DFT results

* ordered K$_{0.8}$Na$_{0.2}$Cl [Immm, #71], under an applied pressure of 4 GPa: PBE volume 26.0 Å³ per atom